ordered Hf₀.₅Zr₀.₅O₂ (Pc, #7), (C_O–Mg_Hf) defect complex, -2 charge state, polar o-phase, Hf and Zr ordered on alternate (001) planes, O site with O–Hf = 2.04–2.14 Å (×2) and O–Zr = 2.17 Å (×1)
functional: DFT (r2SCAN)
remark: such values missed their lab check, which had only other elements
ΔEB(Zr 3d) w.r.t. perfect bulk (initial-state approx., 1 atom, 2.6 Å from defect center): -1.09 eV
ΔEB(Hf 4f) w.r.t. perfect bulk (initial-state approx., 1 atom, 3.0 Å from defect center): -0.68 eV
ΔEB(Zr 3d) w.r.t. perfect bulk (initial-state approx., 1 atom, 3.1 Å from defect center): -0.65 eV
ΔEB(Zr 3d) w.r.t. perfect bulk (initial-state approx., 1 atom, 4.2 Å from defect center): -0.34 eV

m-zirconia, (Ca_Zr–V_O) defect complex, -2 charge state, on the oxygen site with 3 zirconium neighbors between 2.05 and 2.16 Å
functional: DFT (r2SCAN)
remark: such values missed their lab check, which had only other elements
ΔEB(Zr 3d) w.r.t. perfect bulk (initial-state approx., 1 atom, 2.7 Å from defect center): -1.05 eV
ΔEB(Zr 3d) w.r.t. perfect bulk (initial-state approx., 1 atom, 2.9 Å from defect center): -0.82 eV
ΔEB(Zr 3d) w.r.t. perfect bulk (initial-state approx., 1 atom, 3.4 Å from defect center): -0.50 eV